Simulation summary

The (100) surface of CoI2O6 (P21) (10.8 Å film) was studied in DFT (PBEsol), where its electron affinity χ equals 4.65 eV.
Within HSE06 hybrid DFT, the (100) surface plane of Pb₂HgF₆ (Immm, orthorhombic) (8.2 Å film) is found to have an electron affinity χ of 2.88 eV.
The (11-20) surface of KLuO2 (P63/mmc) (6.7 Å film) was studied in r2SCAN+D3(BJ)-ATM, where its electron affinity χ equals 0.93 eV.
Within r2SCAN meta-GGA, the (100) surface plane of Ga₃Al₂P₃Sb₂ (Imm2, orthorhombic) (4.0 Å film) is found to have an electron affinity χ of 3.73 eV.
Within HISS+SOC, a sheet of LaHCl₂ (R3m, rhombohedral) (2 layers) is found to have an electron affinity χ of 2.50 eV.
A sheet of TiSn₂S₆ (R-3, rhombohedral) (1 layer) was studied in MVS, where its electron affinity χ equals 6.34 eV.
The (110) surface plane of BaZnP (C2/m, monoclinic) (11.7 Å film) was studied in HSE06 hybrid DFT (remark: doubtful: this k-mesh is coarse for a metal), where its electron affinity χ equals 2.19 eV.
Within DFT (PBEsol), the (100) surface plane of Cs₂GeCl₅Br (I4mm, tetragonal) (11.0 Å film) is found to have an electron affinity χ of 4.82 eV.
The (0001) surface of Sr3CoC3N3 (P63/m) (8.0 Å film) was studied in DFT (PBEsol), where its electron affinity χ equals 1.95 eV.
Within DFT (PBEsol), the (11-20) surface plane of KInH (R-3m, rhombohedral) (5.1 Å film) is found to have an electron affinity χ of 2.31 eV.
The (10-11) surface plane of trigonal Li₂ZrF₆ (12.6 Å film) was studied in r2SCAN+SOC, where its electron affinity χ equals 3.11 eV.
The (100) surface of BeAg2SnS4 (I-42m) (7.9 Å film) was studied in r2SCAN meta-GGA, where its electron affinity χ equals 4.47 eV.